First-principles data

Formula & System & Method & Mean separation of the defect's sulfur atom from 3 neighbouring gallium atoms [angstrom] \\
\hline
α-gallium nitride & pair made of Cd replacing Ga and S replacing N (Cd(Ga)–S(N)), charge 0, Cs symmetry & HSE06 at r²SCAN's lattice & 2.223 \\